We ran MACE-MPA-0 (machine-learned potential) on Mg3Sc [Imm2] and found that its energy of mixing from Sc and Mg in the P63/mmc structure is 11.39 meV/atom.